Formula, Space group, Theory, Mean distance from the Si site to its first shell of neighbours [Å]
TiMo3Si8, Pm, r2SCAN meta-GGA, 2.595